DFT results

Q: What does optB88-vdW//r2SCAN+rVV10 give for a full inhibitor layer of acetylacetone (enol) (bound by Hacac + NH2* → C5H7O2* + NH3) on amorphous Si3N4 with 4.3 NH2 and 4.3 NH per nm² (1.16 nm² cell, 3.4 molecules per nm²) (remark: r2SCAN+rVV10 missed its lab check on layers' densities and losses; one patch of a glass that a learned potential made; the slab has a lower form; this layer may not form)?
A: The average ΔE of reaction per molecule is -0.44 eV and the reaction energy for re-adsorption of the most weakly bound molecule is -0.27 eV.

Task: estimate the HSE06 result for O-vacancy defect near the interface of an amorphous HfO2 film on amorphous Al2O3 (distance to interface 2 = 1.0 Å, in a-Al2O3, nearest neighbors 2 × Al, 1 × Hf) (remark: one site in one model; a metastable level; not converged with the cell's size; a lower structure may be missing; this method missed its lab check; includes rebonding).
Answer: vertical transition level relative to the a-HfO2 valence band maximum, q = +1 → +2 1.94 eV, ionic relaxation energy in charge state +2 after a vertical transition from charge state +1 2.24 eV and mass-weighted structural difference between the equilibrium geometries in charge states +2 and +1 22.0 amu^½ Å

Task: estimate the HISS result for an N vacancy near the interface of Si4O5N2 on Si(001) (1.0 Å into the amorphous Si4O5N2 from interface 2, at a site bonded to 3 Si) (remark: one site in one model; one charge is only metastable; the defect moves or rebonds away from this site; the same calculation in HSE06 missed its lab check).
Answer: Fermi energy relative to the Si VBM at which charge states 0 and -1 are equally stable 1.59 eV

Q: What does ωB97M-V//ωB97X-D3(BJ) give for gaseous SiCl(NMe2) (name: chloro(dimethylamido)silicon)?
A: The contribution of silicon 3p atomic orbitals to the molecular orbital holding the excess electron in the relaxed anion is 90 %, the contribution of chlorine 3p atomic orbitals to the molecular orbital holding the excess electron in the relaxed anion is 6 % and the rms radius of the anion orbital holding the extra electron after geometry relaxation is 2.0 Å.

Q: What does harmonic transition-state theory on rev-vdW-DF2 give for the reaction MoO2* → MoO* + O* on Si-terminated tetragonal MoSi2(112) precovered with 16.9 Si per nm² (1.24 nm² cell) (remark: this method missed its lab check on clean surfaces' barriers; the surface itself rearranges; the layer rearranges into a lower form than its reference; the layer has a lower arrangement that the search missed; the barrier may be far too high, as the path may not begin at the reactant's lowest pose; counts from the reactant's rearranged layer; no saddle was found on the path)?
A: The log10(kf/s⁻¹) at 200 °C is -0.9, the log10(kf/s⁻¹) at 300 °C is 1.5, the log10(kf/s⁻¹) at 400 °C is 3.3 and the log10(k_rev/s⁻¹) at 300 °C, per site at unit coverages is 1.1.

Task: estimate the HSE06 result for wurtzite AlN with Be on 8.33% of the cation sites and Si on 8.33% of the cation sites (stress-free, one quasi-random Al40Be4Si4N48 cell) (remark: not checked against measurements).
Answer: lattice parameter a 3.072 Å and lattice constant c 4.917 Å

Q: What does r2SCAN give for vacancy-trapped nitrogen in iridium [#225] (N coordinated by 3 Ir)?
A: The closest N-Ir contact is 1.99 Å and the N–vacancy distance (vacancy on the nearest ideal Ir site) is 1.01 Å.

Task: estimate the B2GP-PLYP-D3(BJ)//ωB97X-D3(BJ) result for the gas-phase dissociative electron attachment e⁻ + SiMeBr3 → SiMeBr2 + Br⁻ (remark: not checked against measurements).
Answer: thermodynamic threshold (T = 0 K) 0.68 eV

Q: What does r2SCAN give for Co diffusion by exchange with a vacancy in tungsten disilicide [#139] (substitutional on the W site, paired with V_W) (remark: not checked against measurements; may not be converged with the cell's size)?
A: The impurity–vacancy binding energy (positive if attractive) is 0.22 eV.

Task: estimate the transition-state theory on optB88-vdW//r2SCAN+rVV10 result for MoCl5 adsorbed on a full inhibitor layer of ethanol (bound by EtOH → C2H5O* + ½ H2; 4.2 per nm²) on bare Pt(111) (1.67 nm² cell) (remark: not checked against measurements; the reference layer relaxed to a lower form; with estimated vibrations).
Answer: Arrhenius activation energy of molecular desorption at 400 °C 0.84 eV, decadic logarithm of the molecular desorption rate constant in s⁻¹ at 250 °C 10.1, decadic logarithm of the molecular desorption rate constant in s⁻¹ at 400 °C 11.9 and decadic logarithm of the molecular desorption rate constant in s⁻¹ at 550 °C 13.0

Q: What does PBEsol ΔSCF on r2SCAN+rVV10 geometries give for a surface Al atom (bonded to 5 O and F; 3.2 Å below the surface's top heavy atom; one of 10 alike) of fluorinated α-Al2O3(1-102), with 8.2 terminal F and 8.2 bridging F per nm² (remark: its lab check passed, but had no case like this; the surface is metastable, as it has a lower form; its calibration, in a metal, may not carry over)?
A: The Al 2p3/2 XPS binding energy on the vacuum scale with single-line experimental calibration is 84.14 eV.

Task: estimate the B3LYP-D4/C-PCM result for the first intermediate in the aqueous cleavage of the Y-O bond of YCl2(H2O)-OY(OH)2(H2O) (a cluster model of Y2O3) by H2O2 (keeping its O-O bond) (3 further explicit waters, etchant at 1 mol/L, a path on which the metal first binds the new group; at this point: with the bond whole and a new group other than water on the metal).
Answer: d(Y–O) for the bond to the leaving group 2.261 Å

Task: estimate the HSE06 on r2SCAN+rVV10 geometries result for wurtzite-type AlN with scandium substituted on 4.17% of the cation sites (stress-free, single Al46Sc2N48 special quasirandom structure, lowest-barrier path found without constraints for polarization reversal in 48 formula units).
Answer: calculated bandgap energy (at the transition state) 5.01 eV

Q: What does harmonic transition-state theory on optB88-vdW//rev-vdW-DF2 give for the reaction Rh(C2H4)2(Cp)* + H* → Rh(C2H4)2* + CpH* on Si-terminated MnP-type RhSi(011) (axes b < a < c) (remark: the same calculation in rev-vdW-DF2 missed its lab check on barriers; DFT didn't follow the whole path)?
A: The log10 of the forward rate constant in s⁻¹ at 200 °C, per site at unit coverages is 5.5, the log10 of the forward rate constant in s⁻¹ at 300 °C, per site at unit coverages is 7.0, the log10 of the forward rate constant in s⁻¹ at 400 °C, per site at unit coverages is 8.0 and the log10(k_rev/s⁻¹) at 300 °C, per site at unit coverages is -9.2.

Q: What does r2SCAN + SOC + Boltzmann transport give for Rh2Si [#62] (remark: the same calculation in r2SCAN missed its lab check; the mean free path is too short for Boltzmann transport to be reliable)?
A: The electron-phonon resistivity at 673 K along [100] is 140 micro-ohm cm, the b-axis phonon-limited resistivity at 673 K is 152 micro-ohm cm, the c-axis phonon-limited resistivity at 673 K is 104 micro-ohm cm and the average electrical resistivity over crystal directions at 673 K, phonon scattering only is 128 micro-ohm cm.

Q: What does HSE06 give for an interstitial H atom near the interface of Al0.25Ga0.75N strained in-plane to GaN(0001) (5.2 Å into the Al0.25Ga0.75N from interface 2, the N face, (000-1), of GaN against Al0.25Ga0.75N, bonded to 1 Ga + 1 N at charge +1, bonded to 3 Ga at charge -1) (remark: one site in one model; this method missed its lab check)?
A: The thermodynamic charge transition level ε(+1/-1) referenced to the GaN valence band maximum is 2.74 eV, the CTL (+1/-1) depth below the GaN CBM is 0.47 eV, the thermodynamic charge transition level ε(+1/-1) referenced to the Al0.25Ga0.75N valence band maximum is 3.00 eV and the CTL (+1/-1) depth below the Al0.25Ga0.75N CBM is 0.71 eV.